Computed values

Formula	Space group	System	Functional	Maximum host-atom displacement [Å]
zinc-blende ScN	F-43m	neutral Li interstitial, 32-atom cell	DFT (PBE)	0.112
NiPS₃ (nickel hexathiohypodiphosphate)	C2/m	neutral Ni-on-S antisite (site 2 of 2), periodic cell with 30 atoms	r²SCAN+rVV10	0.508